First-principles data

r2SCAN predicts that a freestanding 0.65-nm-thick (11$\bar{2}$0)-oriented thin film of hexagonal MoP (P$\bar{6}$m2, hexagonal) (4 atomic layers, with 5.6 N atoms/nm² adsorbed in an ordered layer on the top face) (remark: magnetic here, unlike the bulk, perhaps spuriously) has a vertical distance of nitrogen above the slab's uppermost atom of 0.42 Å, a shortest N(ads)–P interatomic distance of 1.74 Å and a shortest N(ads)–Mo interatomic distance of 1.99 Å.